AlH2F adsorbed on W(110) was studied in rev-vdW-DF2 (remark: some starts fell apart, so it may be short-lived), where its d(Al_ads–W_surf), shortest equals 2.65 angstrom, its d(H_ads–W_surf), shortest equals 1.82 angstrom, its r(Al–F) within the adsorbate equals 1.66 angstrom and its r(Al–H) within the adsorbate equals 1.83 angstrom.